diamond cubic Si, Ge–vacancy defect pair (GeSi–VSi), charge +1, spin 1/2, about Cs symmetry, nucleus: Si with 3 Si at 2.34 Å, with the most spin; PBEsol on HSE06 geometries (remark: sensitive to the k-mesh); spin-up minus spin-down electron count in the atom's Voronoi cell 0.391 electrons
4H-SiC, Cl dopant on a C site (ClC), 4H polytype, charge +2, spin 1/2, on the hexagonal site of C, about Cs symmetry, nucleus: Si with 4 C at 1.87 to 1.90 Å, 3.15 Å from the atom with the most spin, mean of 2 alike; PBEsol on HSE06 geometries; spin-up minus spin-down electron count in the atom's Voronoi cell 0.015 electrons
ferroelectric orthorhombic HfO2, H interstitial defect (H_i), charge 0, spin 1/2, about C1 symmetry, nucleus: Hf with 7 O at 2.04 to 2.32 Å and 1 H at 2.30 Å, 2.3 Å from the atom with the most spin; HSE06 (remark: this charge is never the stable one; the electron may be partly the host's own); spin-up minus spin-down electron count in the atom's Voronoi cell 0.079 electrons; p-projected spin magnetization within the atom's PAW sphere 0.001 electrons; d contribution to the site's PAW-sphere spin magnetisation 0.079 electrons